Calculated properties

- amorphous 4:1:1 indium-gallium-zinc oxide, O atom (neighbours In at 2.03 Å (which has 4 O), Zn at 2.05 Å (5 O), In at 2.09 Å (4 O); 2.8 Å from the defect) at an O vacancy holding one H (charge +1; as H on metal; the missing O was bonded to 4 In; nearest metals In at 2.1 Å, In at 2.3 Å, In at 2.5 Å, In at 2.6 Å and Ga at 3.3 Å): HSE06 on r²SCAN geometries (remark: such values missed their lab check; a learned potential made the glass) ¹⁷O quadrupole coupling C_Q (eQV_zz/h) 6.23 MHz, EFG asymmetry parameter η 0.47
- O out-diffusion at the W(110) surface, adsorbate density 10.5 O nm⁻² (6/cell), subsurface-to-surface path of the weakest-bound atom between its lowest-energy sites, initial depth up to 2.15 Å, remaining adsorbates on the surface: r²SCAN+rVV10 on rescaled rev-vdW-DF2 geometries (remark: not checked against measurements; the saddle leads to a state with another adatom moved; not the effective barrier, as the route passes a lower minimum that would trap the atom) energy of the saddle point relative to the starting site, without zero-point energy 0.02 eV
- adsorbed O3 on a GaN(0001) surface with H on 75% of the top Ga atoms, coverage 0.95 × 10¹⁴ cm⁻², molecular state: r²SCAN+rVV10 (remark: the gap nearly closes, so it's sensitive to the cell and method; the slab has an unscreened polarization field; at best metastable, as a reacted form is lower in r2SCAN+rVV10; a bond of the surface opens) net charge of the adsorbed species by Bader partitioning -0.74 e, adsorption-induced change in vacuum level, ΔE_vac 0.29 eV, absolute Hirshfeld spin moment of the adsorbate 0.89 μB
- 4H-SiC (No. 186), complex of an Al atom occupying a Si lattice site and the O interstitial, 4H polytype, charge +1, Cs symmetry, local vibrational mode: the highest of 4, mainly a stretch of C-O: PBEsol at r²SCAN's lattice harmonic vibrational frequency 1246 1/cm
- gas-phase dissociation NbHEt4 → NbHEt3 + C2H5: B2GP-PLYP-D3(BJ)//ωB97X-D3(BJ) (remark: not checked against measurements) BDE at 0 K 1.99 eV
- gas-phase dissociation Al(EtCp)Me → Al(EtCp) + CH3: CCSD(T)//ωB97X-D3(BJ) (remark: not checked against measurements) BDE at 0 K 1.01 eV
- single B atom inserted into amorphous WSi2, one amorphous cell, bottleneck saddle of the minimum-barrier percolation path, Si 1.96 Å, W 2.08 Å, W 2.13 Å, W 2.18 Å nearby, zero-point energy excluded: r²SCAN (remark: not checked against measurements; for H in metallic glasses such barriers are mostly above the measured ones; a learned potential made the glass) permeation activation energy of boron per atom, relative to α-rhombohedral B 2.17 eV
- ZrO2 in the tetragonal P42/nmc structure with Ga replacing 12.5% of the cations, charge-balanced by vacancies on 3.12% of the O sites, in-plane cell vectors of the polar phase's (111) plane scaled by -2% biaxial strain, own orientation of lowest energy, one special quasi-random Zr28Ga4O62 cell: PBEsol (remark: the same calculation in r2SCAN+rVV10 missed its lab check; the monoclinic phase is strongly distorted; the tetragonal cell is distorted, and is tetragonal only on average) energy relative to the monoclinic film -50.2 meV per formula unit
- O vacancy with added H near the interface of SiO2 on Si0.75Ge0.25(001) strained to Si, at a depth of 0.3 Å in the Si0.75Ge0.25 from interface 1: r²SCAN (remark: one site in one model; not checked against measurements) H passivation (binding) energy vs. interstitial H at 8.3 Å depth in Si0.75Ge0.25, EF − E_VBM = 0 in Si0.75Ge0.25, positive if bound 1.09 eV, H binding energy, interstitial reference 8.3 Å into the Si0.75Ge0.25 (positive = bound), EF at the Si0.75Ge0.25 midgap 1.01 eV, energy gained by moving H from an interstitial site 8.3 Å into Si0.75Ge0.25 to the bound site, EF at the conduction-band edge of Si0.75Ge0.25 0.83 eV
- reaction SiH3CH3* → CH3* + SiH3* on Ru/Si-terminated CsCl-type RuSi(110) precovered with 6.2 CO per nm², A = 0.97 nm²: harmonic transition-state theory on rev-vdW-DF2 (remark: this method missed its lab check on clean surfaces' barriers; the surface itself rearranges) lg(k_rev/s⁻¹) at 300 °C, site-normalised, unit coverages 0.4, log10 of the reactive uptake coefficient at 300 °C, excluding site blocking by the layer -8.6
- initially clean Cu(111) with 13.7 O atoms added per nm², recoil ejection of Cu from the surface, Cu given 7.974 eV along the outward surface normal, 4 Cu-Cu and 2 Cu-O bonds to the rest of the surface, Δz = 0.93 Å below the highest atom, 0.66 nm² cell, 0 K, single run: r²SCAN molecular dynamics upward displacement of the Cu atom at 97.8 fs 3.53 Å, upward displacement of the Cu atom at 121.79 fs 4.04 Å, upward displacement of the Cu atom at 148.79 fs 4.55 Å, upward displacement of the Cu atom at 175.79 fs 5.00 Å
- non-crystalline InGaZnO4, In atom (neighbours O at 2.12, 2.12, 2.13, 2.14 and 2.22 Å; nearest metal Zn at 3.12 Å; 5.06 Å from the defect) at an O vacancy with one H 4.1 Å away (charge 0; as H on metal; the missing O was bonded to 2 In, 1 Ga and 1 Zn; the metals nearest to the vacant site are In at 1.9 Å, In at 2.1 Å, Zn at 2.2 Å, Ga at 3.3 Å and Ga at 3.4 Å): HSE06 on r²SCAN geometries (remark: not checked against measurements; a learned potential made the glass; it may ionize in a larger cell; this method's Ga and In couplings were 30 to 70% too small in two measured radicals; the isotropic part lacks core polarization; this form is never the stable one in HSE06) isotropic hyperfine interaction with the indium-115 nucleus 96.0 MHz, A_min(¹¹⁵In) (hyperfine principal value of smallest magnitude) 95.0 MHz, ¹¹⁵In hyperfine coupling tensor principal component (intermediate in magnitude) 96.0 MHz, largest-magnitude principal value of the ¹¹⁵In hyperfine tensor 97.0 MHz
- amorphous 2:3:1 indium-gallium-zinc oxide, Ga atom (bonded to 5 O at 1.86 to 1.95 Å), quenched structure 8, no defects: HSE06 on r²SCAN geometries (remark: such values missed their lab check; a learned potential made the glass) ⁷¹Ga C_Q 17.5 MHz
- α-cristobalite SiO2(101) with 4.9 single silanols per nm², band of the symmetric O-C stretch of CH bonded to two O (mixed with the bend of CH bonded to two O; one mode per cell) at the reacting site after the step O-HfCl3* + HCOOH → O-HfCl2(O2CH)* + HCl (earlier: HfCl4 binds at O-H and loses Cl as HCl), 1.6 nm² cell: rev-vdW-DF2 (remark: such values missed their lab check in r2SCAN+rVV10; the product may have lower forms) harmonic frequency 1341 1/cm
- elementary step MoO2Cl2* → MoO2Cl* + Cl* on Si-covered Mo(321) with 5.4 preadsorbed Si atoms per nm², A = 1.11 nm²: r²SCAN+rVV10//rev-vdW-DF2 (remark: the same calculation in rev-vdW-DF2 missed its lab check on clean surfaces' barriers; it may split as it lands; the barrier may be too high, as the path starts above the reactants' lowest state) Ea from the adsorbed reactant 0.71 eV
- fluorinated monoclinic HfO2(-111), with 18.3 F per nm², reaction Hf* + 4 F* + 2 CO(g) → Hf vacancy + HfF4(CO)2(g) at a top Hf atom (originally bonded to 6 F; already out on the surface, 6.3 Å from its lattice site), in a rebuilt form of the surface, 1.31 nm² cell: ωB97M-V//r²SCAN+rVV10 (remark: not checked against measurements; the surface has many rebuilt forms, and lower ones may exist; the surface is metastable, as it has a lower form) ΔE_rxn per atom removed (overall reaction) 2.03 eV